formula	symmetry	case	functional	remark	result
amorphous mixed oxide of indium, gallium and zinc in the atomic proportions 1:3:2	-	O atom (bonded to 2 Ga and 1 Zn; 2.88 Å from the defect) at an O vacancy holding one H (charge -1; as H on metal; the missing O was bonded to 2 Ga and 1 Zn; nearest metals Ga at 1.6 Å, Zn at 1.7 Å, Ga at 1.9 Å, Ga at 2.9 Å and Zn at 3.4 Å)	HSE06 on r2SCAN geometries	such values missed their lab check; a learned potential made the glass; it may ionize in a larger cell; metals trap two of the electrons, and in HSE06 such forms are almost never as stable as charge +1	quadrupole coupling C_Q of ¹⁷O 5.99 MHz
gaseous SiCl3(NH3)	-	name: amminetrichlorosilicon	binary-encounter-Bethe (BEB) theory on G0W0 levels//ωB97X-D3(BJ)	not checked against measurements	total electron-impact ionization cross section at 10 eV 0.241 Å²; total electron-impact ionization cross section at 12 eV 0.700 Å²; total electron-impact ionization cross section at 15 eV 3.02 Å²; total electron-impact ionization cross section at 20 eV 7.13 Å²; total electron-impact ionization cross section at 30 eV 12.6 Å²; total electron-impact ionization cross section at 50 eV 16.7 Å²
4H-silicon carbide	-	Mg-Al pair (Mg$_{\mathrm{Si}}$–Al$_{\mathrm{Si}}$), minimum-energy configuration at every charge state	r2SCAN	the spin is unsure; the pair may not be bound; its two charges lie on unlike sites or axes; not checked against measurements	transition level above valence band (-1/-2) 0.76 eV; pressure coefficient of the transition level's height above the valence band (-1/-2) 2 meV/GPa; pressure coefficient of the transition level's depth below the conduction band (-1/-2) 0 meV/GPa
otherwise bare GaN(10$\bar{1}$0)	-	reaction NH3(g) + CH3* → NH2* + CH4(g) (exchange with a surface group; the molecule's H atom bonds to the surface group's C atom, and the rest of the molecule stays on the surface) at a surface In atom next to N, H on an adjacent N, 1.32 nm² surface cell	RPBE//r2SCAN+rVV10	not checked against measurements	adsorption energy before reaction (negative if bound) -0.93 eV; reaction energy (from the separated reactants to the separated products) -0.52 eV; reaction energy (from the separated reactants to the adsorbed products, before desorption) -0.41 eV; desorption energy of the gaseous product -0.11 eV
decomposition of *SiH$_3$SiH to *SiH$_3$ and *SiH over ScSi(010) terminated by both Sc and Si (lattice constants c < a < b)	-	-	harmonic transition-state theory on RPBE//rev-vdW-DF2	the saddle has no imaginary mode on a rigid slab	log10 of the forward rate constant in s⁻¹ (200 °C) 9.3; log10 of the forward rate constant in s⁻¹ (300 °C) 9.9; log10 of the forward rate constant in s⁻¹ (400 °C) 10.4; log10 of the backward rate constant in s⁻¹ (300 °C, per site at unit coverages) 4.4
α-cristobalite SiO$_2$(101) surface with 4.9 single silanol groups per nm²	-	band of the O-H stretch of OH bonded to Al and Si (mixed with the O-H stretch of weakly hydrogen-bonded OH bonded to Si; one mode per cell) at the reacting site after the step O-SiMe3* + Al2Me6 → O-Al2Me5* + SiMe4 (earlier: SiMe3(NMe2) binds at O-H and loses NMe2 as HNMe2), in-plane cell area of 1.6 nm²	r2SCAN+rVV10	not checked against measurements; the product may have lower forms	infrared intensity (per cell, field normal to the surface) 25 km/mol
HCHO* dissociation to CH$_2$* + O* on CO/Rh(111) with 9.9 CO species/nm²	-	in-plane cell area 1.01 nm²	optB88-vdW//rev-vdW-DF2	not checked against measurements	reaction energy (each species adsorbed separately) 0.38 eV
hydroxylated rutile SnO$_2$(110) (OH_t 4.7 nm⁻², OH_br 4.7 nm⁻²)	-	Si atom (in Cl5Si2; bonded to 3 Cl and Si) of the adsorbed product of the step O-H* + Si2Cl6 → O-Si(SiCl3)Cl2* + HCl (SiCl3 = trichlorosilyl), θ = 0.78 nm⁻²	PBEsol ΔSCF on r2SCAN+rVV10 geometries	not checked against measurements; the product may have lower forms	core-level Si 2p3/2 binding-energy shift (relative to Si bonded to 3 Cl and Si in gaseous Si2Cl6) -1.31 eV
cubic Al1 Ir1	Pm$\bar{3}$m, #221	Ag replacing Ir	optB86b-vdW on r2SCAN geometries	not checked against measurements	solution energy (against bulk Ag and bulk Ir) 2.14 eV
m-zirconia	-	Ta-Ga pair (Ta$_{\mathrm{Zr}}$–Ga$_{\mathrm{Zr}}$), in the q = 0 charge state	r2SCAN	-	Bader charge of O (mean over 2 atoms 3.0 Å from the defect's centre) -1.29 e; Bader charge of Zr (one atom 3.1 Å from the defect's centre) 2.67 e; Bader charge of O (mean over 2 atoms 3.2 Å from the defect's centre) -1.31 e; Bader charge of O (one atom 3.8 Å from the defect's centre) -1.33 e; Bader charge of O (one atom 3.9 Å from the defect's centre) -1.34 e; Bader charge of Zr (one atom 4.4 Å from the defect's centre) 2.67 e
Ti–O bond scission in Ti(OH)$_3$-OTi(OH)$_3$, a molecular model of TiO$_2$, via acidic hydrolysis with H$_3$O⁺ in water	-	hydrolysis reaction, 6 additional explicit waters, etchant concentration 1 mol/L	ωB97M-V/SMD//B3LYP-D4	this method missed its lab check; includes the metal's uptake of water; the metal may hold too few waters; forms with a further bridge, which can be much lower, were left out	electronic energy of the reactant complex relative to the separated reactants -133.9 kJ/mol; electronic energy of the transition state relative to the separated reactants (Ti-O breaks) -82.4 kJ/mol; electronic energy of the product complex relative to the separated reactants -81.3 kJ/mol
the reaction MoI* → Mo* + I* on Si-terminated Mo3Si(110) precovered with 11.8 Si per nm²	-	1.35 nm² cell	optB88-vdW//rev-vdW-DF2	the same calculation in rev-vdW-DF2 missed its lab check on clean surfaces' barriers; the surface itself rearranges; the barrier may be too high, as the path starts above the reactants' lowest state	activation barrier from the adsorbed reactant 0.66 eV; reverse activation barrier from the separately adsorbed products 0.22 eV
anatase-TiO$_2$ (101) surface without adsorbates	-	reaction SiCl3* → SiCl2* + Cl* (further dissociation; following Si2Cl6 → SiCl3* + SiCl3*; the grafted Si is bonded to one O of the surface; SiCl3 = trichlorosilyl), A = 1.16 nm² per surface cell	rev-vdW-DF2//r2SCAN+rVV10	not checked against measurements; other bonds change too; the initial surface has a lower form	reaction energy -1.92 eV
hydroxylated monoclinic HfO2(-111), with 2.3 terminal OH and 2.3 bridging OH per nm²	-	band of the antisymmetric Mo-O stretch of O bonded to Hf and Mo (one mode per cell) at the reacting site after the step O-MoO2Cl* + H2O → O-MoO2(OH)* + HCl (earlier: MoO2Cl2 binds at O-H and loses Cl as HCl), 1.3 nm² cell	PBEsol	not checked against measurements; the product may have lower forms	infrared intensity (per cell, field normal to the surface) 2.3 km/mol
tetragonal (P42/nmc) Hf0.5Zr0.5O2 with Se on 6.25% of the anion sites	-	stress-free, one quasi-random Hf16Zr16O60Se4 cell	r2SCAN+rVV10	not checked against measurements; the tetragonal cell is distorted, and is tetragonal only on average	Hill bulk modulus 168 GPa; Hill shear modulus 40 GPa
reaction of RuCl4 with SiH2Cl2 to form Ru(SiHCl2)Cl3 and HCl in the gas phase	-	-	CCSD(T)//ωB97X-D3(BJ)	not checked against measurements; a ground state's spin is unsure; part of the path wasn't followed, so the barrier may be higher; its basis overbinds saddles with such heavy atoms, so the barrier is probably too low	activation enthalpy at 298 K (from separated reactants, singlet path) 59.8 kJ/mol
gaseous MnCp(CO)(CNMe)	-	name: carbonyl(cyclopentadienyl)(methyl isocyanide)manganese	ωB97M-V//ωB97X-D3(BJ)	spin-contaminated	Mn 3d share of the extra electron's orbital in the relaxed anion 60 %; C 2p share of the extra electron's orbital in the relaxed anion 24 %; O 2p share of the extra electron's orbital in the relaxed anion 13 %; root-mean-square radius of the extra electron's orbital in the relaxed anion 1.5 Å
H adsorbed on the Al/Sc-terminated (111) surface of Al$_3$Sc with 8.6 preadsorbed Br atoms per nm²	-	in-plane cell area 1.16 nm²	rev-vdW-DF2	-	shortest bond from adsorbate H to surface Al 1.74 Å; shortest bond from adsorbate H to surface Sc 2.01 Å
non-crystalline In-Zn oxide of metal composition In:Zn = 1:2	-	Zn atom (bonded to 4 O; 3.60 Å from the defect) at an O vacancy (charge +2; the missing O was bonded to 2 In and 2 Zn; nearest metals Zn at 2.2 Å, In at 2.5 Å, Zn at 2.6 Å, In at 2.6 Å and Zn at 3.3 Å)	HSE06 on r2SCAN geometries	such values missed their lab check; a learned potential made the glass	quadrupole coupling C_Q of ⁶⁷Zn 25.9 MHz
BN	F-43m	interstitial Pt	r2SCAN with HSE06 band edges	a lower state may be missing; the guest may have taken a host atom's site; not converged with the cell's size; such peaks were too low in GaN	emission peak if radiative (hole capture at charge 0) 2.29 eV
polar orthorhombic Hf$_{0.25}$Zr$_{0.75}$O$_2$ with Ti substituting for 6.25% of the cations	-	fully relaxed (zero stress), one Zr$_{23}$Hf$_7$Ti$_2$O$_{64}$ SQS realization, single ferroelectric domain, Voigt axes 1 ∥ long lattice vector and 3 ∥ P counted from fluorite	PBEsol	not checked against measurements	piezoelectric constant e33 -1.79 C/m²; piezoelectric constant e31 -2.37 C/m²; piezoelectric constant e32 -2.11 C/m²; piezoelectric constant e15 -0.44 C/m²; piezoelectric constant e24 0.75 C/m²
reaction Co(EtCp)2(g) + 5 CH3OH(g) → Co(s) + 7 C2H4(g) + 5 HCHO(g)	-	-	RPBE//rev-vdW-DF2	this method missed its lab check, putting depositions too far uphill	electronic reaction energy 5.82 eV; reaction free energy with each gas at 1 bar (200 °C) 0.39 eV; reaction free energy with each gas at 1 bar (300 °C) -0.57 eV; reaction free energy with each gas at 1 bar (400 °C) -1.51 eV
tetragonal Al1 N2 Ti1	I4$_1$/amd, #141	vacancy-mediated migration of Cd, ordered-alloy cell, substitutional defect at N as a complex with a N monovacancy	r2SCAN	this method missed its lab check	activation energy of diffusion at a fixed vacancy concentration 2.28 eV
polar orthorhombic (Pca21) Hf0.5Zr0.5O2 with Mg on 6.25% of the cation sites and compensating vacancies on 3.12% of the O sites	-	(111) film at -2% biaxial strain, one quasi-random Hf15Zr15Mg2O62 cell, uniform polarization reversal through the tetragonal structure	r2SCAN+rVV10	not checked against measurements; the tetragonal structure is distorted	switching barrier 23.0 meV per formula unit; energy of the reversed state relative to the start, with the dopants left in place 14.0 meV per formula unit; spontaneous polarization (half the charge switched along c) 44.2 μC/cm²; spontaneous polarization (normal to the film) 26.4 μC/cm²